ordered ZrCd0.5Zn0.5 [#225] was studied in r2SCAN, where its formation energy equals -0.18 eV/atom.

Within r2SCAN, BRh6V2 [#225] is found to have a formation energy of -0.38 eV/atom.

La2Cu4O7 [C2/m] was studied in r2SCAN+rVV10, where its formation energy equals -1.82 eV/atom.

Within r2SCAN, CdThF6 [Pmma] is found to have a formation energy of -3.69 eV/atom.

Within r2SCAN, InNi4Yb [#216] is found to have a formation energy of -0.30 eV/atom.

Within r2SCAN, BiHSrZn [#156] is found to have a formation energy of -0.63 eV/atom.

Within PBE, Cl6CrMo [#43] is found to have a formation energy of -1.03 eV/atom.

Cu3V2F12 [P-1] was studied in r2SCAN+U, where its formation energy equals -2.42 eV/atom.

Within r2SCANh, LiLuMo2O8 [C2/m] is found to have a formation energy of -2.54 eV/atom.

Within r2SCAN, FeH4NO2 [#122] is found to have a formation energy of -0.88 eV/atom.

Within PBE, EuIr2Si2 [I4/mmm] is found to have a formation energy of -0.98 eV/atom.

Within r2SCAN+U, Rb2NaMnCl6 [I4/m] is found to have a formation energy of -1.86 eV/atom.